Simulation summary

iron adatom on copper (111) by r2SCAN+rVV10 (remark: this method missed its lab check on metal adatoms) -> atomic adsorption energy with respect to the isolated atom (negative means binding) -3.021 eV
single adsorbed Ru atom on Ru(0001) surface-alloyed with Sb to 25% of the top layer by r2SCAN+rVV10 (remark: this method missed its lab check on metal adatoms; functionals disagree on its spin; the slab's magnetism may be an artefact; the added element's arrangement is assumed) -> atomic adsorption energy with respect to the isolated atom (negative means binding) -4.408 eV